Computed values

compound	symmetry	method	transverse acoustic velocity v<sub>T</sub> in polycrystalline form [km s⁻¹]	Debye temperature (elastic) [K]
ordered Mg<sub>0.25</sub>Cd<sub>0.75</sub>TaCu<sub>4</sub>	P-43m, cubic	PET-OMAD-S (machine-learned potential)	2.226	313.1